Computed values

Calculations on F at the coincidence interface of Ru(0001) with Si-terminated 3C-SiC(111) (one solute atom per 0.76 nm², matched at 4:3 surface cells, rotated by 30°, SiC strained by 1.4% and 1.4%) with r2SCAN (remark: not checked against measurements; an idealized interface, with no sites tried inside the SiC) yield a surface segregation energy E_seg^surf relative to substitution in bulk Ru, solute on the Ru fracture surface (negative if bound) of -5.04 eV. With r2SCAN, we obtain for Ni at the coincidence interface of Ru(0001) with Ti(0001) (one solute atom per 1.01 nm², matched at 16:13 surface cells, rotated by 13.9°, Ti strained by 2.2% and 2.2%) (remark: not checked against measurements; an idealized interface, with no sites tried inside the Ti; the conductor would break within itself first) a surface segregation energy E_seg^surf relative to substitution in bulk Ru, solute on the Ru fracture surface (negative if bound) of -0.45 eV. With r2SCAN, we obtain for Cr at the Ru(0001)/O-terminated α-quartz SiO₂(0001) coincidence interface (one solute atom per 0.82 nm², matched at 13:4 surface cells, rotated by 13.9°, SiO2 strained by -0.9% and -0.9%) (remark: not checked against measurements; an idealized interface, with no sites tried inside the SiO2; the fracture surfaces are metastable; the bare oxygen-rich face may have a lower form) a surface segregation energy E_seg^surf relative to substitution in bulk Ru, solute on the Ru fracture surface (negative if bound) of -0.31 eV. Calculations on interfacial Si in the Ru(0001)/two-layer graphene coincidence supercell (one solute atom per 0.82 nm², matched at 13:16 surface cells, rotated by 13.9°, graphene strained by -1% and -1%) with r2SCAN+rVV10 (remark: not checked against measurements; an idealized interface, with no sites tried inside the graphene) yield a free-surface segregation energy from a substitutional site in bulk Ru (negative if bound) (solute on the graphene fracture surface) of 4.72 eV. Calculations on Sb at the hcp Ru Σ7 (213̄0)[0001] symmetric tilt GB (one solute atom per 0.61 nm²) with r2SCAN (remark: not checked against measurements; the host has moments that may be an artifact) yield a free surface segregation energy E_seg (bulk Ru substitutional reference, most stable site on either fracture surface, exothermic negative) of -3.47 eV.